[MS2] trigonal ScInSe2O8 in P-3m1: cell volume per atom = 17.1 Å^3/atom
[AM05] tetragonal Ta2CrZn in P4/mmm: cell volume per atom = 14.9 Å^3/atom